Calculated properties

VTiO4 [I-4m2, tetragonal] by AM05 => net moment 0.16 μB per atom
Cs2SiAsP [Ima2, orthorhombic], neutral antisite phosphorus on the arsenic sublattice, simulation box of 30 atoms by PBE+D3(BJ) => calculated widest gap near the Fermi level 1.208 eV, calculated gap between filled and empty levels 1.208 eV
SnAlLi5Ag [R3m, rhombohedral], silver-site lead, 1 of 4 replaced by PET-OMAD-S (machine-learned potential) => substitution energy 0.53 eV
ReMoS4, neutral sulfur vacancy (next to 2 Mo and 1 Re) in a sheet, 36-atom host supercell, chemical potentials taken from the elemental phases by DFT (LDA) => defect formation energy 1.51 eV
beta-Si3N4, nitrogen-site carbon (site 2 of 2), 1 of 16 replaced by DFT-PBEsol (remark: doubtful: it includes the strain energy of another functional's geometry) => substitution energy 3.71 eV
Al2GaPAs2 [P3m1, trigonal], neutral phosphorus self-interstitial, simulation box of 24 atoms by DFT-r2SCAN (remark: doubtful) => net spin moment of the cell 0.996 μB
GeSb2Se4 [R3m, rhombohedral], two-dimensional structure, 1-layer by DFT (LDA) (remark: doubtful) => electron affinity 5.10 eV
BaFe2S4 [I4/m] by DFT (LDA) => density of states within about 0.2 eV of the Fermi level 0.608 states/eV per atom